First-principles data

Cu$_{3}$AsS$_{4}$ [P$\bar{4}$3m], under biaxial strain of +2% in the (111) plane; PBEsol (remark: without LO-TO splitting); maximum zone-center phonon frequency (no LO-TO splitting) 320 cm^-1
In$_{2}$AlNSb$_{2}$ [P3m1]; PET-OMat-S (machine-learned potential) (remark: without LO-TO splitting); maximum zone-center phonon frequency (no LO-TO splitting) 657 cm^-1